With HISS, we obtain for hydrogen interstitial (H_i) in a-In-Ga-Zn-O with In:Ga:Zn = 1:2:1 (171-atom sample no. 3, Fermi level at the conduction band minimum, against ½H2) (remark: a learned potential made the glass; not checked against measurements) a formation energy at the most stable site (charge +1) of -0.40 eV and a formation energy at the most stable site (charge -1, counting only the hydride at -1) of 0.29 eV.
With harmonic transition-state theory on RPBE//rev-vdW-DF2, we obtain for surface decomposition of Al(CH$_{3}$)I* to Al(CH$_{3}$)* + I* on the Al termination of θ-CuAl$_{2}$(001) a log10 of the forward rate constant in s⁻¹ (200 °C) of 10.4, a log10 of the forward rate constant in s⁻¹ (300 °C) of 10.8, a log10 of the forward rate constant in s⁻¹ (400 °C) of 11.2 and a log10 of the backward rate constant in s⁻¹ (300 °C, per site at unit coverages) of 12.1.
With HSE06 on r2SCAN geometries, we obtain for a Ga atom (bonded to 5 O; 3.55 Å from the defect) at interstitial H (charge -1; as a hydroxyl; nearest metals Ga at 2.4 Å, Ga at 2.7 Å, In at 2.7 Å, Ga at 2.9 Å and Ga at 3.6 Å) in amorphous In-Ga-O with In:Ga = 1:5 (remark: such values missed their lab check; a learned potential made the glass; metals trap two of the electrons, and in HSE06 such forms are almost never as stable as charge +1; includes a lasting rearrangement of the glass) a quadrupole coupling C_Q of ⁷¹Ga of -11.0 MHz.
With RPBE, we obtain for S substituting for Al at the metastable form of the coincidence interface of RuAl(110) with O-terminated α-quartz SiO2(0001) (one solute atom per 1.26 nm², matched at 10:6 surface cells, rotated by 0°, SiO2 strained by 1.1% and -1%) (remark: the same calculation in r2SCAN missed its lab check; an idealized interface, with no sites tried inside the SiO2; the partner has distorted; the clean interface may be only metastable; the host has moments that may be an artifact; the interface was relaxed in a higher electronic state; the conductor would break within itself first; the fracture surfaces are metastable; the bare oxygen-rich face may have a lower form) a Rice-Wang change in the work of separation per solute atom (negative if embrittling) (solute on the RuAl fracture surface) of -1.05 eV.
With DD-r2SCAN, we obtain for Mn on Ga's site next to a vacancy of Ga in wurtzite GaN in P63mc (net spin 3 μB at charge -2 and 4 μB at charge -3) (remark: such barriers missed their lab check, and real ones can be far lower) a classical capture barrier from the configuration-coordinate curves (electron capture at charge -2) of 0.10 eV, a Marcus capture barrier (electron capture at charge -2) of 0.14 eV and a Marcus capture barrier (hole capture at charge -3) of 1.29 eV.
Calculations on the gas-phase reaction As(OiPr)3 → AsH(OiPr)2 + Me2CO with PBE0-D3(BJ) (remark: not checked against measurements) yield an activation enthalpy at 298 K (one step) of 190.0 kJ/mol and an activation entropy at 298 K and 1 bar (one step) of -10 J/(mol K).
With RPBE ΔSCF on r2SCAN+rVV10 geometries, we obtain for a C atom (in C10H9Ru; bonded to 2 C and Ru, and to Pt of the surface) of the adsorbed product of the step RuCp2 → C10H9Ru* + H* (RuCp2 dissociates at a C-H bond of a ring) on uncovered (111) face of platinum (coverage 0.94 per nm²) (remark: its lab check passed, but had no case like this; the program warned about the relaxation's electronic state; the product may have lower forms) a core-level C 1s binding energy (from the Fermi level, calibrated to one measured line) of 284.30 eV.
Calculations on the etch step (*O)3Si(SH) + HCl(g) → (*O)3SiCl + H2S(g) (HCl replacing SH) on α-cristobalite SiO$_{2}$(101) slab terminated by 4.9 single Si–OH groups per nm² of surface (1.63 nm² cell) with r2SCAN+rVV10 yield a change in the cell's outward dipole (after the step, with any gaseous product gone, from the surface before the step) of 0.12 e Å.
With ωB97X-D3(BJ), we obtain for gaseous TiF2(NH3)⁻ (doublet, anion of: amminedifluorotitanium) a zero-point energy of 1.092 eV, a lowest harmonic wavenumber of 64 cm-1 and a highest harmonic wavenumber of 3433 cm-1.
Calculations on a Si atom (bonded to 4 O at 1.60 to 1.65 Å; 3.3 Å into the amorphous SiO2 from the electrode's outer plane) in a stack of amorphous SiO2 between W(110) electrodes with 1.8 more O per nm² with PBEsol ΔSCF on r2SCAN geometries (remark: atoms' shifts narrowly missed their lab check; one small model of the interface; the stack has a lower, rebuilt form; the shift's zero is unsure by a few tenths of an eV; the frozen core made Si's shifts 12% too large in test molecules) yield a core-level Si 2p binding-energy shift (relative to the mean line 3 to 5.5 Å from the metal in the amorphous SiO2) of -0.23 eV, an initial-state part of the Si 2p shift (relative to the mean line 3 to 5.5 Å from the metal in the amorphous SiO2) of -0.02 eV and a final-state (screening) part of the Si 2p shift (relative to the mean line 3 to 5.5 Å from the metal in the amorphous SiO2) of -0.21 eV.
Calculations on Zn on Al's site in wurtzite AlN in P63mc (net spin 2 μB at charge +1 and 1 μB at charge 0) with r²SCAN (remark: one charge would lose its carrier to a band) yield a mass-weighted displacement ΔQ between the charge states (+1/0) of 0.85 amu^½ Å and a largest displacement of an atom between the charge states (+1/0) of 0.07 Å.
With r²SCAN, we obtain for a Ga atom (bonded to 5 O; to 6 O without the defect; 2.25 Å from the defect) at an O vacancy (charge 0; the missing O was bonded to 2 In, 1 Ga and 1 Zn; nearest metals In at 1.8 Å, Zn at 1.9 Å, Ga at 2.2 Å, In at 2.7 Å and Zn at 3.2 Å) in amorphous InGaZnO$_{4}$ (remark: not checked against measurements; a learned potential made the glass; with the core hole its sign may differ) an initial-state Ga 1s binding-energy shift (relative to its element's mean in the defect-free film) of -0.07 eV and an initial-state Ga 1s binding-energy shift (relative to the same atom without the defect) of 0.39 eV.
Calculations on MoO2Cl2 adsorbed on a full inhibitor layer of hexafluoroacetylacetone (enol) (bound by Hhfac → C5HO2F6* + ½ H2; 2.6 per nm²) on clean (110) facet of Mo (1.54 nm² cell, gas at 10 Pa) with transition-state theory on rev-vdW-DF2//r2SCAN+rVV10 (remark: not checked against measurements; it binds more strongly between the inhibitors; with estimated vibrations) yield a log10 of the equilibrium fractional coverage by the intact molecule, ignoring reactions (400 °C) of -11.2.
With transition-state theory on r2SCAN+rVV10, we obtain for the reaction O-[C4H12NSi]* + HfCl4 → O-HfCl3* + [C4H12NSi]Cl at a full inhibitor layer of bis(dimethylamino)dimethylsilane (bound by SiMe2(NMe2)2 + H* → SiC4H12N* + C2H7N; 3.1 per nm²), less one molecule per cell, on amorphous Ta$_{2}$O$_{5}$ surface bearing 4.7 OH groups per nm² (1.27 nm² cell, gas at 10 Pa) (remark: not checked against measurements; one patch of a glass that a learned potential made; other bonds change too; the slab has a lower form; with estimated vibrations) a log10 of the net rate per site in s⁻¹, ignoring competing reactions (150 °C) of -9.8, a log10 of the net rate per site in s⁻¹, ignoring competing reactions (250 °C) of -8.1 and a log10 of the net rate per site in s⁻¹, ignoring competing reactions (350 °C) of -6.9.
With optB88-vdW//r2SCAN+rVV10, we obtain for the reaction O-H* + HfCp2Me2 → O-Hf(C5H5)2Me* + CH4 (HfCp2Me2 = bis(cyclopentadienyl)dimethylhafnium) on amorphous Al$_{2}$O$_{3}$ surface bearing 7.2 OH groups per nm² (1.11 nm² cell) (remark: not checked against measurements; one patch of a glass that a learned potential made; the slab has a lower form) a reaction energy (from the separated reactants to the adsorbed products) of -2.95 eV, a reaction energy (from the separated reactants to the separated products) of -2.69 eV and a desorption energy of the gaseous product of 0.25 eV.
Calculations on ReCoB in Pnma (r2SCAN structure, axes b < a < c) with r2SCAN with spin–orbit coupling yield a mean Fermi velocity of 2.04 ×10⁵ m/s.